Calculated properties

r2SCAN predicts that MnNi6Ir2 (space group No. 2) has a magnitude of ms(Mn) with SOC of 3.46 μ_B, a magnitude of ms(Ni) with SOC of 0.79 μ_B, a magnitude of ms(Ir) with SOC of 0.28 μ_B and a net spin moment with SOC of 8.42 μB per formula unit.
r2SCAN+rVV10 predicts that CuNpO2(TeO3)2 (space group No. 2) has a magnitude of ms(Cu) with SOC of 0.64 μ_B and a magnitude of ms(Np) with SOC of 0.91 μ_B.
r2SCAN predicts that Y2MnPt3Si4 (space group No. 115) has a magnitude of ms(Mn) with SOC of 3.46 μ_B.
r2SCAN+rVV10 predicts that CuUI6 (space group No. 5) has a magnitude of ms(U) with SOC of 1.35 μ_B.
r2SCAN+U+rVV10 gives Tl2CuCl2F2 (space group No. 64) a magnitude of ms(Cu) with SOC of 0.70 μ_B.
r2SCAN gives CuZn4(TeO3)4Cl2 (space group P-1) a magnitude of ms(Cu) with SOC of 0.66 μ_B.
r2SCAN+U gives PbCuNiF6 (space group No. 163) a magnitude of ms(Cu) with SOC of 0.78 μ_B and a magnitude of ms(Ni) with SOC of 1.74 μ_B.
r2SCAN gives Hf2Mn (space group Fd-3m) a magnitude of ms(Mn) with SOC of 3.03 μ_B.
r2SCAN+U gives Li4Cu3Cr3Sb2O16 (space group No. 8) a magnitude of ms(Cu) with SOC of 0.91 μ_B, a magnitude of ms(Cr) with SOC of 2.25 μ_B and a net spin moment with SOC of 3.00 μB per formula unit.
r2SCAN+rVV10 gives CrV2Te6 (space group No. 12) a magnitude of ms(Cr) with SOC of 2.99 μ_B, a magnitude of ms(V) with SOC of 1.56 μ_B, a magnitude of ms(Te) with SOC of 0.15 μ_B and a net spin moment with SOC of 5.37 μB per formula unit.
r2SCAN gives MgMnIr4Ga2 (space group No. 123) a magnitude of ms(Mn) with SOC of 3.60 μ_B.
r2SCAN+rVV10 predicts that Cs2NaGdI6 (space group No. 225) has a magnitude of ms(Gd) with SOC of 6.97 μ_B and a net spin moment with SOC of 6.98 μB per formula unit.
r2SCAN gives Sc2CoIr (space group No. 123) a magnitude of ms(Sc) with SOC of 0.22 μ_B, a magnitude of ms(Co) with SOC of 1.24 μ_B and a net spin moment with SOC of 0.26 μB per formula unit.
r2SCAN+U predicts that UNpO4 (space group No. 166) has a magnitude of ms(U) with SOC of 1.59 μ_B, a magnitude of ms(Np) with SOC of 2.59 μ_B and a net spin moment with SOC of 4.76 μB per formula unit.
r2SCAN gives WNi4Pt4 (space group No. 139) a magnitude of ms(Ni) with SOC of 0.50 μ_B and a net spin moment with SOC of 1.97 μB per formula unit.
r2SCAN predicts that NbFe2Pt (space group P4/mmm) has a magnitude of ms(Nb) with SOC of 0.84 μ_B, a magnitude of ms(Fe) with SOC of 2.22 μ_B and a net spin moment with SOC of 2.94 μB per formula unit.
r2SCAN predicts that Ca4NiPt (space group No. 15) has a magnitude of ms(Ni) with SOC of 0.19 μ_B and a net spin moment with SOC of 0.12 μB per formula unit.
r2SCAN gives HgMn4PaS8 (space group No. 160) a magnitude of ms(Mn) with SOC of 4.12 μ_B and a net spin moment with SOC of 8.99 μB per formula unit.
r2SCAN gives Sr3IrAg (space group No. 12) a magnitude of ms(Ir) with SOC of 0.23 μ_B and a net spin moment with SOC of 0.18 μB per formula unit.
r2SCAN predicts that V2Sn (space group No. 139) has a magnitude of ms(V) with SOC of 1.72 μ_B.
r2SCAN+rVV10 predicts that EuUI6 (space group No. 15) has a magnitude of ms(Eu) with SOC of 6.72 μ_B, a magnitude of ms(U) with SOC of 2.13 μ_B and a net spin moment with SOC of 8.88 μB per formula unit.
r2SCAN+U gives NaBiCo2F8 (space group Cmmm) a magnitude of ms(Co) with SOC of 2.63 μ_B.
r2SCAN+rVV10 gives Cs2Cu2PaSe4 (space group No. 12) a magnitude of ms(Pa) with SOC of 0.90 μ_B.
r2SCAN+U gives Ba4MnSb3O12 (space group No. 229) a magnitude of ms(Mn) with SOC of 4.19 μ_B.